Calculated properties

SrLa$_{3}$Zn$_{2}$(101) surface [P4/mmm] (7.2 Å film) was studied in HSEsol, where its calculated energy band gap equals 0.0 eV.